## CdZn3Se2Te2 [Cm, #8]
hybrid DFT (HSE06) results
softest optical mode frequency at q = 0 (negative if unstable): 40.65 cm-1

## In4PAsSb2 [P-4m2, #115]
DFT (r2SCAN) results
ΔHf: -0.27 eV per atom